PW6B95-D3(BJ)//ωB97X-D3(BJ) gives the gas-phase protolysis Cu(P(CH3)3)Cp + HCl → Cu(P(CH3)3)Cl + CpH (remark: the same calculation in ωB97M-V missed its lab check on activation energies) a singlet TS enthalpy relative to isolated reactants (T = 298 K) of 1.0 kJ/mol. ωB97M-V//ωB97X-D3(BJ) gives the metathesis reaction MoBr$_{4}$ + SiCl$_{4}$ → MoBr$_{3}$Cl + SiBrCl$_{3}$ in the gas phase (remark: not checked against measurements; a lower saddle may exist) an enthalpic barrier at 298 K from infinitely separated reactants along the triplet reaction path of 109.3 kJ/mol. ωB97M-V//ωB97X-D3(BJ) predicts that the homogeneous gas-phase protolytic reaction between BBr$_{3}$ and CH$_{3}$CH$_{2}$OH producing BBr$_{2}$OCH$_{2}$CH$_{3}$ and HBr (remark: this method missed its lab check on activation energies) has a singlet TS enthalpy relative to isolated reactants (T = 298 K) of 1.2 kJ/mol. r2SCAN-D4//ωB97X-D3(BJ) gives the gas-phase reaction Al(CH3CH(CH3)O)(CH3)2 + SiF(OSiH3)3 → Al(CH3CH(CH3)O)(CH3)F + Si(CH3)(OSiH3)3 (second reactant: a molecular model of a fluoride; surface modeled: silica) (remark: not checked against measurements; a lower saddle may exist) a singlet TS enthalpy relative to isolated reactants (T = 298 K) of 37.3 kJ/mol. ωB97M-V//ωB97X-D3(BJ) predicts that the gas-phase ligand exchange BHCl2 + SiH4 → BH2Cl + SiH3Cl (remark: not checked against measurements) has a singlet TS enthalpy relative to isolated reactants (T = 298 K) of 81.3 kJ/mol. r2SCAN-D4//ωB97X-D3(BJ) predicts that the gas-phase protolysis MoF5I + HI → MoF4I2 + HF (remark: the same calculation in ωB97M-V missed its lab check on activation energies) has a singlet TS enthalpy relative to isolated reactants (T = 298 K) of 74.2 kJ/mol. PBE0-D3(BJ)//ωB97X-D3(BJ) gives the vapor-phase ligand-transfer reaction Ir(acac)(CO)$_{2}$ + GeH$_{4}$ → IrH(CO)$_{2}$ + GeH$_{3}$OC(CH$_{3}$)(CHC(CH$_{3}$)(O)) (acac: acetylacetonate) (remark: not checked against measurements; the saddle lies below the separated products) a singlet TS enthalpy relative to isolated reactants (T = 298 K) of 129.7 kJ/mol. PBE0-D3(BJ)//ωB97X-D3(BJ) predicts that the gas-phase ligand exchange Nb(CH3)3Cl2 + SiH3N(CH3)2 → Nb(N(CH3)2)(CH3)2Cl2 + SiH3CH3 (remark: not checked against measurements) has a singlet TS enthalpy relative to isolated reactants (T = 298 K) of 71.4 kJ/mol. ωB97M-V//ωB97X-D3(BJ) gives vapor-phase H$_{2}$S addition to RuOF$_{4}$ producing Ru(OH)(SH)F$_{4}$ (remark: not checked against measurements; spin-contaminated; a far lower saddle may exist) a singlet TS enthalpy relative to isolated reactants (T = 298 K) of 141.5 kJ/mol. PBE0-D3(BJ)//ωB97X-D3(BJ) predicts that the gas-phase abstraction Co(Me-amd)2 + CH3 → Co(CH3NC(CH3)NCH2)(Me-amd) + CH4 (Me-amd: N,N'-dimethylacetamidinate) (remark: the same calculation in ωB97M-V missed its lab check on activation energies) has an enthalpic barrier at 298 K from infinitely separated reactants along the triplet reaction path of 45.3 kJ/mol. PBE0-D3(BJ)//ωB97X-D3(BJ) predicts that the protolysis AlH(CH$_{3}$)$_{2}$ + HN(CH$_{3}$)$_{2}$ → AlH(N(CH$_{3}$)$_{2}$)(CH$_{3}$) + CH$_{4}$ (gas phase) (remark: the same calculation in ωB97M-V missed its lab check on activation energies) has a singlet TS enthalpy relative to isolated reactants (T = 298 K) of -5.1 kJ/mol. ωB97M-V//ωB97X-D3(BJ) gives the metathesis reaction SiH$_{3}$N(CH$_{3}$)$_{2}$ + TiCl$_{4}$ → SiH$_{2}$ClN(CH$_{3}$)$_{2}$ + TiHCl$_{3}$ in the gas phase (remark: not checked against measurements; the saddle lies below the separated products) a singlet TS enthalpy relative to isolated reactants (T = 298 K) of 44.5 kJ/mol. ωB97M-V//ωB97X-D3(BJ) predicts that the gas-phase ligand exchange TaH2I3 + SiH4 → TaH3I2 + SiH3I (remark: not checked against measurements) has a singlet TS enthalpy relative to isolated reactants (T = 298 K) of 77.6 kJ/mol. PW6B95-D3(BJ)//ωB97X-D3(BJ) gives the gas-phase protolysis MoCl2F2 + HF → MoClF3 + HCl (remark: the same calculation in ωB97M-V missed its lab check on activation energies) an enthalpic barrier at 298 K from infinitely separated reactants along the triplet reaction path of 43.1 kJ/mol. ωB97M-V//ωB97X-D3(BJ) predicts that the protonolysis reaction ReF$_{6}$ + HN(CH$_{3}$)$_{2}$ → Re(N(CH$_{3}$)$_{2}$)F$_{5}$ + HF in the gas phase (remark: this method missed its lab check on activation energies; strong spin-orbit coupling is left out) has a ΔH‡(298 K) relative to separated reactants on the doublet surface of 29.9 kJ/mol. PW6B95-D3(BJ)//ωB97X-D3(BJ) predicts that the gas-phase ligand exchange Rh(C2H4)2(acac) + SiH2Cl2 → Rh(C2H4)2Cl + SiH2ClOC(CH3)(CHC(CH3)(O)) (acac: acetylacetonate) (remark: not checked against measurements; the saddle lies below the separated products) has a singlet TS enthalpy relative to isolated reactants (T = 298 K) of 55.8 kJ/mol.